{"compound": "ordered Ge0.5Si0.5O2 (1 0 0) surface", "space_group": "Cmmm, #65", "system": "film thickness 12.1 Å", "method": "GGA-PBEsol", "ionization potential [eV]": 8.06}
{"compound": "In2AlGaO6", "space_group": "R3, #146", "method": "GGA-PBEsol", "crystal density [g cm⁻³]": 6.587, "average distance from each atom to its closest neighbor [Å]": 1.958, "length of lattice vector a [Å]": 5.209, "c-axis length [Å]": 13.59, "mean bond length at the Al site for 6-fold coordination [Å]": 1.943, "mean bond length at the In site for 6-fold coordination [Å]": 2.189}
{"compound": "PbGeCSi", "space_group": "R3m", "system": "(11-20) surface, 3.9 Å film", "method": "GGA-PBE", "CBM depth below vacuum [eV]": 3.90}
{"compound": "Zn", "system": "(10-10) film, t ≈ 11 Å, outermost Zn atoms replaced with Pb", "method": "rev-vdW-DF2", "work function Φ [eV]": 3.89}
{"compound": "MnVP", "space_group": "P4/nmm, #129", "method": "GGA-PBEsol", "magnetic moment [μ_B/atom]": 0.34}
{"compound": "RuOCl2", "space_group": "Immm, #71", "method": "PBE+D3(BJ)", "cell volume per atom [A^3/atom]": 18.4}
{"compound": "NiCoSe4 (1 1 0) surface", "space_group": "P2/m, #10", "system": "film thickness 8.7 Å", "method": "GGA-PBEsol", "average distance from each atom to its closest neighbor [Å]": 2.332, "slab thickness between the outermost nuclei [Å]": 7.096, "separation of the closest pair of atoms [Å]": 2.264}
{"compound": "PtSeTe (11-20) surface", "space_group": "P3m1, #156", "system": "film thickness 7.8 Å", "method": "GGA-PBEsol", "average distance from each atom to its closest neighbor [Å]": 2.509, "slab thickness between the outermost nuclei [Å]": 5.948, "separation of the closest pair of atoms [Å]": 2.418}
{"compound": "Ga5InS6", "system": "sheet", "method": "PW91", "remark": "doubtful: it includes the strain energy of another functional's geometry", "alloy formation energy referenced to the corresponding InS and GaS sheets [meV/atom]": 7.574}
{"compound": "MoTaSe3Te", "space_group": "P3m1, #156", "system": "neutral Se vacancy (VSe) (site 2 of 3), 24-atom supercell", "method": "r2SCAN+rVV10", "remark": "doubtful: the average over energy may be far from the value at the Fermi level itself, and can even change the other way", "density of states N(E) averaged over approximately EF ± 0.4 eV [states/eV per atom]": 0.459}
{"compound": "Si3GeSn2 (11-20) surface", "space_group": "P3m1, #156", "system": "6.3 Å slab, dangling bonds saturated with H", "method": "GGA-PBE", "excess energy per unit surface area vs. the bulk and free H2 molecules [J/m2]": 0.169}
{"compound": "CrTiSe2", "space_group": "P-3m1, #164", "method": "GGA-PBEsol", "length of lattice vector a [Å]": 3.565, "c-axis length [Å]": 6.106, "crystal density [g cm⁻³]": 6.369, "average distance from each atom to its closest neighbor [Å]": 2.550, "separation of the closest pair of atoms [Å]": 2.537}